{"formula": "wurtzite BeO", "sg": "P6₃mc, hexagonal", "case": "B–B complex (B_{Be}–B_{Be}), defect charge of 0", "xc": "DFT-r2SCAN", "q_Bader(Be) for one atom 4.0 Å from the defect center [e]": 1.72, "q_Bader(Be) for one atom 4.5 Å from the defect center [e]": 1.72}